Compound, Case, Theory, Remark, Initial-state Zn 1s core-level binding energy shift relative to the Zn average in the defect-free film [eV], "Initial-state contribution to the Zn 1s binding energy shift, referenced to the same atom with no defect present [eV]"
non-crystalline InGaZnO4 formed by cooling at 270 kelvin per picosecond, "Zn atom (bonded to 4 O; to 5 O without the defect; 1.87 Å from the defect) at an O vacancy (charge +2; the missing O was bonded to 1 In, 1 Ga and 1 Zn; nearest metals Zn at 1.9 Å, In at 2.2 Å, Zn at 2.5 Å, Ga at 3.1 Å and Zn at 3.4 Å)", DFT-r2SCAN, "not checked against measurements; a learned potential made the glass; includes a lasting rearrangement of the glass; without the cell's charged background, about 0.2 eV higher per unit of positive charge; with the core hole its sign may differ", 0.14, 0.47
a-InGaZnO (In:Ga:Zn = 1:1:2), "Zn atom (bonded to 4 O; 2.41 Å from the defect) at interstitial H (charge -1; as a hydroxyl; nearest metals Zn at 2.4 Å, Zn at 2.5 Å, Zn at 2.6 Å, Zn at 2.7 Å and In at 2.8 Å)", DFT-r2SCAN, "not checked against measurements; a learned potential made the glass; it may ionize in a larger cell; metals trap two of the electrons, and in HSE06 such forms are almost never as stable as charge +1; without the cell's charged background, about 0.2 eV higher per unit of positive charge; with the core hole its sign may differ", 0.19, 0.06
amorphous In-Ga-Zn oxide (In:Ga:Zn = 5:1:6), "Zn atom (bonded to 5 O; 3.03 Å from the defect) at an O vacancy with one H 3.7 Å away (charge -1; as H on metal; the missing O was bonded to 2 In and 2 Zn; the metals nearest to the vacant site are Zn at 1.8 Å, In at 2.0 Å, Zn at 2.3 Å, In at 2.7 Å and In at 3.4 Å)", DFT-r2SCAN, "not checked against measurements; a learned potential made the glass; it may ionize in a larger cell; metals trap two of the electrons, and in HSE06 such forms are almost never as stable as charge +1; without the cell's charged background, about 0.2 eV higher per unit of positive charge; with the core hole its sign may differ", -0.31, -0.41
In-Zn-O in the amorphous phase (In:Zn at. ratio 1:5), "Zn atom (bonded to 5 O; 3.38 Å from the defect) at interstitial H (charge -1; as H on metal; nearest metals Zn at 1.6 Å, Zn at 1.9 Å, Zn at 2.1 Å, Zn at 3.0 Å and Zn at 3.1 Å)", DFT-r2SCAN, "not checked against measurements; a learned potential made the glass; usually not the lowest form at this charge; without the cell's charged background, about 0.2 eV higher per unit of positive charge; with the core hole its sign may differ", -0.04, 0.00
Ga-Zn-O in the amorphous phase (Ga:Zn at. ratio 1:1), "Zn atom (neighbours O at 1.88, 1.93 and 1.99 Å; H at 1.65 Å; nearest metal Ga at 2.88 Å; 1.65 Å from the defect) at an O vacancy holding one H (charge +1; as H on metal; the missing O was bonded to 1 Ga and 2 Zn; nearest metals Zn at 2.0 Å, Ga at 2.1 Å, Zn at 2.3 Å, Ga at 2.9 Å and Ga at 3.2 Å)", DFT-r2SCAN, "not checked against measurements; a learned potential made the glass; without the cell's charged background, about 0.2 eV higher per unit of positive charge; with the core hole its sign may differ", 0.66, 0.63
In-Zn-O in the amorphous phase (In:Zn at. ratio 1:2), "Zn atom (bonded to 4 O; 3.69 Å from the defect) at an O vacancy (charge +2; the missing O was bonded to 2 In and 2 Zn; nearest metals Zn at 2.3 Å, Zn at 2.3 Å, In at 2.7 Å, In at 3.0 Å and Zn at 3.0 Å)", DFT-r2SCAN, "not checked against measurements; a learned potential made the glass; without the cell's charged background, about 0.2 eV higher per unit of positive charge; with the core hole its sign may differ", 0.14, 0.06
In-Zn-O in the amorphous phase (In:Zn at. ratio 1:1), "Zn atom (bonded to 4 O; 3.79 Å from the defect) at interstitial H (charge +1; as a hydroxyl; nearest metals In at 2.4 Å, Zn at 2.4 Å, In at 2.7 Å, Zn at 2.7 Å and In at 2.7 Å)", DFT-r2SCAN, "not checked against measurements; a learned potential made the glass; without the cell's charged background, about 0.2 eV higher per unit of positive charge; with the core hole its sign may differ", -0.27, -0.02
Ga-Zn-O in the amorphous phase (Ga:Zn at. ratio 1:5), "Zn atom (bonded to 4 O; 2.86 Å from the defect) at interstitial H (charge +1; as a hydroxyl; nearest metals Zn at 2.4 Å, Zn at 2.5 Å, Zn at 2.6 Å, Zn at 2.8 Å and Zn at 2.8 Å)", DFT-r2SCAN, "not checked against measurements; a learned potential made the glass; without the cell's charged background, about 0.2 eV higher per unit of positive charge; with the core hole its sign may differ", -0.13, 0.17
In-Zn-O in the amorphous phase (In:Zn at. ratio 1:3), "Zn atom (neighbours O at 1.95, 1.99, 2.03 and 2.05 Å; nearest metal Zn at 2.94 Å; 2.12 Å from the defect) at an O vacancy (charge +2; the missing O was bonded to 1 In and 4 Zn; nearest metals Zn at 2.0 Å, Zn at 2.1 Å, Zn at 2.3 Å, In at 2.4 Å and Zn at 3.0 Å)", DFT-r2SCAN, "not checked against measurements; a learned potential made the glass; includes a lasting rearrangement of the glass; without the cell's charged background, about 0.2 eV higher per unit of positive charge; with the core hole its sign may differ", 0.34, 0.63
amorphous In-Ga-Zn oxide (In:Ga:Zn = 1:3:6), "Zn atom (bonded to 4 O; 3.10 Å from the defect) at interstitial H (charge -1; as H on metal; nearest metals Zn at 1.6 Å, Zn at 1.7 Å, Zn at 2.9 Å, Zn at 3.1 Å and Zn at 3.2 Å)", DFT-r2SCAN, "not checked against measurements; a learned potential made the glass; usually not the lowest form at this charge; includes a lasting rearrangement of the glass; without the cell's charged background, about 0.2 eV higher per unit of positive charge; with the core hole its sign may differ", 0.03, 0.00
amorphous Ga-Zn oxide (Ga:Zn = 1:2), "Zn atom (bonded to 5 O; 3.47 Å from the defect) at an O vacancy holding one H (charge -1; as H on metal; the missing O was bonded to 1 Ga and 2 Zn; nearest metals Zn at 1.3 Å, Zn at 2.0 Å, Ga at 2.7 Å, Ga at 3.2 Å and Ga at 3.4 Å)", DFT-r2SCAN, "not checked against measurements; a learned potential made the glass; metals trap two of the electrons, and in HSE06 such forms are almost never as stable as charge +1; without the cell's charged background, about 0.2 eV higher per unit of positive charge; with the core hole its sign may differ", 0.04, 0.06
a-InGaZnO (In:Ga:Zn = 2:1:2), "Zn atom (bonded to 4 O; 3.79 Å from the defect) at two interstitial H from a split H2 (charge 0; as one H on metal and a hydroxyl; the metals nearest to either H are In at 1.9 Å, Zn at 2.4 Å, Zn at 2.4 Å, Zn at 2.5 Å and Zn at 2.5 Å)", DFT-r2SCAN, not checked against measurements; a learned potential made the glass; with the core hole its sign may differ, -0.15, 0.01
amorphous Ga-Zn oxide (Ga:Zn = 2:1), "Zn atom (bonded to 4 O; 2.99 Å from the defect) at an O vacancy (charge +2; the missing O was bonded to 2 Ga and 1 Zn; nearest metals Zn at 1.8 Å, Ga at 2.1 Å, Ga at 2.6 Å, Zn at 3.0 Å and Ga at 3.3 Å)", DFT-r2SCAN, "not checked against measurements; a learned potential made the glass; without the cell's charged background, about 0.2 eV higher per unit of positive charge; with the core hole its sign may differ", 0.31, 0.23
amorphous Ga-Zn oxide (Ga:Zn = 5:1), "Zn atom (bonded to 4 O; 3.41 Å from the defect) at an O vacancy (charge 0; the missing O was bonded to 2 Ga and 1 Zn; nearest metals Ga at 1.4 Å, Ga at 1.6 Å, Zn at 2.3 Å, Ga at 2.8 Å and Ga at 3.2 Å)", DFT-r2SCAN, not checked against measurements; a learned potential made the glass; with the core hole its sign may differ, 0.60, -0.09
In-Zn-O in the amorphous phase (In:Zn at. ratio 5:1), "Zn atom (bonded to 4 O; 3.86 Å from the defect) at interstitial H (charge +1; as a hydroxyl; nearest metals Zn at 2.4 Å, In at 2.6 Å, In at 2.7 Å, In at 2.8 Å and Zn at 2.8 Å)", DFT-r2SCAN, "not checked against measurements; a learned potential made the glass; without the cell's charged background, about 0.2 eV higher per unit of positive charge; with the core hole its sign may differ", 0.21, 0.01
amorphous In-Ga-Zn oxide (In:Ga:Zn = 2:1:3), "Zn atom (bonded to 5 O; 2.15 Å from the defect) at an O vacancy with two H 3.6 and 3.9 Å away (charge +2; as one H on metal and a hydroxyl; the missing O was bonded to 1 In and 3 Zn; the metals nearest to the vacant site are Zn at 1.7 Å, Zn at 2.2 Å, Zn at 2.2 Å, In at 2.5 Å and Zn at 3.0 Å)", DFT-r2SCAN, "not checked against measurements; a learned potential made the glass; without the cell's charged background, about 0.2 eV higher per unit of positive charge; with the core hole its sign may differ", 0.11, -0.10